Simulation summary

crystal & case & functional & remark & result \\
\hline
amorphous In-Ga oxide (In:Ga = 1:1) & O atom (bonded to 2 In and 2 Ga; 3.03 Å from the defect) at an O vacancy (charge +2; the missing O was bonded to 3 Ga; nearest metals Ga at 2.2 Å, Ga at 2.2 Å, Ga at 2.8 Å, Ga at 2.9 Å and Ga at 3.5 Å) & r2SCAN & not checked against measurements; a learned potential made the glass; without the cell's charged background, about 0.2 eV higher per unit of positive charge; with the core hole its sign may differ & O 1s binding energy shift in the initial-state approximation, relative to the O mean in the pristine film 0.66 eV; ΔE$_B$(O 1s, initial state) with respect to the same site in the defect-free cell 0.30 eV \\
amorphous Ta$_2$O$_5$ with 4.7 OH groups per square nanometer & reaction O-H* + O-AlMe2* → (O)2AlMe* + CH4 (later ligand exchange; following O-H* + AlMe3 → O-AlMe2* + CH4; the grafted Al is bonded to one O and one OH of the surface), 1.27 nm² cell & rev-vdW-DF2//r2SCAN+rVV10 & not checked against measurements; one patch of a glass that a learned potential made & ΔE$_{rxn}$ (separated products) -0.13 eV; ΔE$_r$ at the best site identified, products at infinite separation -0.85 eV; E$_{rxn}$, adsorbed final state, no desorption -0.31 eV; energy needed to release the adsorbed product into the gas phase 0.18 eV \\